{"compound": "atomic Br on W(110)", "method": "optB88-vdW//rev-vdW-DF2", "remark": "the same calculation in rev-vdW-DF2 missed its lab check", "ΔE_ads (negative for stable adsorption) [eV]": -3.84, "formation energy with HBr(g) and H2(g) as reference states [eV]": -2.21}
{"compound": "the gas-phase dissociative electron attachment e⁻ + GeCl(OEt) → GeCl + OEt⁻", "method": "PBE0-D3(BJ)//ωB97X-D3(BJ)", "remark": "not checked against measurements", "thermodynamic threshold energy at 0 K [eV]": 2.27}
{"compound": "amorphous InGaZnO4", "system": "O atom (bonded to 1 In, 1 Ga and 1 Zn; to 1 In, 1 Ga and 2 Zn without the defect; 2.56 Å from the defect) at interstitial H (charge -1; as a hydroxyl; nearest metals Zn at 2.4 Å, Zn at 2.5 Å, In at 2.6 Å, Zn at 3.0 Å and Ga at 3.4 Å)", "method": "LAK on r2SCAN geometries", "remark": "such values missed their lab check; a learned potential made the glass; metals trap two of the electrons, and in HSE06 such forms are almost never as stable as charge +1", "¹⁷O quadrupole coupling C_Q (eQV_zz/h) [MHz]": 4.99}
{"compound": "wurtzite AlN with Zn on 16.7% of the cation sites and Ti on 16.7% of the cation sites", "system": "(0001) film at -1% biaxial strain, one quasi-random Al32Zn8Ti8N48 cell", "method": "r²SCAN", "remark": "not checked against measurements", "κ⊥ (static, perpendicular to c, fixed strain)": 9.78, "static relative permittivity εr along c at constant strain": 11.90}
{"compound": "freestanding Hf0.5Zr0.5O2 membrane with (100) faces and 6 cation layers, derived from the centrosymmetric Pbcn polymorph", "system": "indexed with a = 4.9 Å, b = 5.7 Å, c = 5.2 Å, alternating Hf/Zr layers, coverage of 2 H2O per 30 Å² surface cell on each side", "method": "r2SCAN+rVV10", "remark": "not checked against measurements", "average surface M–O_3c bond length [angstrom]": 2.11, "average Bader charge of 3-fold coordinated surface O [e]": -1.33, "mean d(M–OH) for surface OH bonded to 1 cation [angstrom]": 2.01, "mean QTAIM charge of surface OH with 1 nearest-neighbour cation [e]": -0.68, "mean d(M–OH) for surface OH bonded to 2 cations [angstrom]": 2.12, "mean net Bader charge of OH bridging 2 cations at the surface [e]": -0.67}
{"compound": "gaseous CoBr3", "method": "r2SCAN-D4//PBE0-D3(BJ)", "energy of the broken-symmetry triplet relative to the quintet [kJ/mol]": 90.9}
{"compound": "bare TiN(100)", "system": "reaction Mo(PhEt)2 → Mo(PhEt)* + PhEt* (Mo(PhEt)2 = bis(ethylbenzene)molybdenum) at a full inhibitor layer of trimethoxy(propyl)silane (bound by Si(nPr)(OMe)3 → SiC5H13O2* + CH3O*; 1.7 per nm²), less one molecule per cell,, 1.78 nm² cell", "method": "r2SCAN+rVV10", "remark": "not checked against measurements; its electronic state is in doubt", "reaction energy from the separated reactants to the adsorbed products [eV]": -1.13}
{"compound": "cluster of 3 Bi atoms on adsorbate-free tetragonal W2N(001) isostructural with β-Mo2N", "system": "lowest-energy geometry found, no chemical reaction with the support", "method": "GGA-PBEsol", "remark": "the same calculation in r2SCAN+rVV10 missed its lab check; the surface is metastable, as it has a lower form", "energy gain per atom on clustering of isolated adatoms (positive if clustering is favourable) [eV]": -0.57, "energy released per atom on forming the adsorbed cluster from free gas-phase atoms (positive if exothermic) [eV]": 4.24}